Simulation summary

1. Sc2GaN3 in I4/mmm, -3.6% uniaxial strain along [001]: DFT-PBE lowest Γ-point phonon frequency excluding acoustic modes (imaginary reported as negative) -65.53 cm^-1
2. Y12Co5Bi in Immm, no. 71: DFT-PBE highest spin moment of any atom 0.180 Bohr magnetons
3. WHf2SnS8 in C2/m, no. 12: PET-OMAD-S (machine-learned potential) bulk modulus K 32 GPa
4. Pb3TaPO8 in R3m, no. 160: vdW-DF-cx effective mass of electrons 0.64 m₀
5. Hf2ZrTaSi4 in Pmm2, no. 25: RPBE DOS near EF (about ±0.2 eV) 0.443 states/eV per atom
6. TaNbN2 in Imm2, no. 44: DFT-PBE effective mass of electrons 0.46 m₀
7. galena (PbS) in Fm-3m, no. 225, shear strain of +3.6% between the [001] and [110] directions: HSE06@PBE calculated minimum direct band gap 0.829 eV [experimental value: unstrained PbS (rocksalt, Fm-3m): smallest direct gap = 0.41 eV (300 K)]
8. PtAu in P4/mmm, no. 123, (110) in-plane biaxial strain of -1%: DFT-PBE cell volume per atom 16.7 Å³ per atom
9. SnSSe, 2D sheet: GLLB-SC (remark: doubtful) effective mass of electrons 0.36 m₀
10. Mg2Zn3O5 in R3m: MACE-MPA-0 (machine-learned potential) bulk modulus K 125 GPa
11. Y2SnSiO7 in Cm, no. 8: DFT-r2SCAN ΔEf -3.07 eV per atom
12. PtSSe, 2D sheet: DFT-PBEsol (remark: doubtful) valence band maximum below the vacuum level 6.31 eV
13. Na4TiP2O9 in Cmme, no. 67, -1% [001] uniaxial strain: HSEsol calculated minimum direct band gap 4.554 eV
14. WMoO6 in Amm2, +2% biaxial strain in the (001) plane: GW (G₀W₀@PBE) calculated bandgap 2.20 eV
15. MgZnO2 in Cm, +3% uniaxial strain along [001]: DFT-PBE cell volume per atom 12.4 Å³ per atom
16. MnS in P6_3/mmc, no. 194, at p = 7.5 GPa: DFT-PBEsol a 3.202 angstrom, lattice parameter c 5.526 angstrom, density 5.890 g cm⁻³, average nearest-neighbor distance 2.308 angstrom [experimental value: MnS (Fm-3m) at ambient pressure: density = 4 g/cm³]
17. Cr3P in I-42m, no. 121, (110) in-plane biaxial strain of -3%: DFT-r2SCAN DOS near EF (about ±0.4 eV) 0.908 states/eV per atom
18. IrMn in C2/m, no. 12, (001) in-plane biaxial strain of -1.5%: DFT-PBEsol DOS near EF (about ±0.4 eV) 0.941 states/eV per atom, highest spin moment of any atom 2.344 Bohr magnetons, total energy per atom referenced to zero strain 9.686 meV/atom, average in-plane normal stress (+ tensile, − compressive) -8.133 GPa
19. RbNa5S6 in Amm2, no. 38, (010) in-plane biaxial strain of +1.5%: DFT (LDA) cell volume per atom 23.0 Å³ per atom
20. LuSbAs in C2, no. 5, +1.5% [010] uniaxial strain: DFT-PBEsol DOS near EF (about ±0.4 eV) 0.291 states/eV per atom, total energy per atom referenced to zero strain 1.749 meV/atom, longitudinal stress in uniaxial tension (+) or compression (−) 1.782 GPa
21. CeRhZn2In3 in P-4m2, on the lattice of CeRhCd2In3: DFT-PBEsol DOS near EF (about ±0.2 eV) 1.242 states/eV per atom, spin polarization near EF 58.47 %, highest spin moment of any atom 0.638 Bohr magnetons
22. Ti in Im-3m: rSCAN calculated bandgap 0.00 eV [experimental value: band gap = 0 eV (β (bcc), metallic, no gap)]
23. ZrSSe, 2D sheet, fixed SnSSe cell: DFT-PBE (remark: doubtful) valence band maximum below the vacuum level 5.91 eV
24. wurtzite BP in P6_3mc, no. 186, +1% biaxial strain parallel to (0001), zero out-of-plane strain: DFT (LDA) orientationally averaged effective hole mass (harmonic average) 0.372 m₀, total energy per atom referenced to zero strain 3.372 meV/atom, average in-plane normal stress (+ tensile, − compressive) 4.680 GPa
25. ScGaO3 in C2/m, no. 12: SevenNet-0 (machine-learned potential) ΔEf -2.75 eV per atom
26. GeSiO4 in P6_3, no. 173: r²SCAN+D3(BJ) (remark: doubtful: it includes the strain energy of another functional's geometry) ΔEf -2.29 eV per atom
27. ZrHfO4 in P-4m2, no. 115: HSE06@PBE calculated minimum direct band gap 6.347 eV
28. AgInOS in P3m1, no. 156: MACE-MPA-0 (machine-learned potential) (remark: doubtful: it relaxed to a cell whose proportions differ from the given one's by over 8%) cell volume per atom 20.4 Å³ per atom
29. MnNi2Zn in Pmmm, no. 47: WC calculated bandgap 0.00 eV
30. BaSrZr2O6 in Pmm2, no. 25, +2.4% axial strain along [001] at fixed cross-section: DFT (LDA) total energy per atom referenced to zero strain 5.793 meV/atom, longitudinal stress in uniaxial tension (+) or compression (−) 5.443 GPa
31. In4PAs3 in Cmm2: r²SCAN+D3(BJ)-ATM effective mass of electrons 0.03 m₀
32. γ-MoC: DFT-PBEsol cell volume per atom 10.2 Å³ per atom